First-principles data

Q: What does rev-vdW-DF2 give for LaC2 [Immm, orthorhombic]?
A: The ρ is 5.59 g/cm^3, the energy above the convex hull of competing phases is -37 meV per atom and the electronic DOS g(E_F) is 0.35 per eV per atom.
Experimentally, LaC2 (tetragonal, I4/mmm) has a density of 5.29 g/cm³ (298 K).

Task: estimate the r2SCAN result for CaLu2O4 [Fd-3m] (temperature: 300).
Answer: c-axis lattice thermal conductivity at room temperature from the Boltzmann transport equation with r2SCAN 14.75 W/mK

Task: estimate the r²SCAN+U result for AlBO3 [C2/c, monoclinic].
Answer: net spin moment 0.00 Bohr magnetons per atom

Q: What does r²SCAN+rVV10 give for RbTlGa2Te3 [P2/m]?
A: The compression modulus is 25 GPa.

Task: estimate the r²SCAN+U result for HfVO4 [Pca2_1, orthorhombic].
Answer: shear modulus of elasticity 78 GPa and Young's modulus E 202 GPa

Task: estimate the r2SCAN result for Ga5N4 [P3m1, trigonal].
Answer: compression modulus 162 GPa

Task: estimate the r2SCAN result for Mg5CdS6 [C2/m, monoclinic].
Answer: r2SCAN-BTE κ_l ∥ a at room temperature 4.50 W/mK, lattice thermal cond. κ_latt ∥ b (T = 300 K, r2SCAN, Boltzmann eq.) 4.31 W/mK, c-axis lattice thermal conductivity at room temperature from the Boltzmann transport equation with r2SCAN 4.73 W/mK, r2SCAN BTE mean free path Λ_50 at 50% thermal conductivity accumulation at room temperature 23.4 nm, average LTC at room temperature excluding isotope scattering, from r2SCAN Boltzmann transport calculations 4.50 W/mK and relative weight of four-phonon processes in the scattering of heat-conducting phonons at room temperature (r2SCAN Boltzmann transport) 12.3 %

Q: What does r2SCAN give for a (001)-oriented surface of Pr5W10Si10C3 [Cmmm, orthorhombic]?
A: The E_surf is 1.67 J/m2.